Q: What does r²SCAN give for a Mg(i) center in Al3InP4 in P-43m (atomically ordered alloy) (remark: the guest may have taken a host atom's site)?
A: The Bader charge of the Mg atom in charge state 0 is 1.60 e.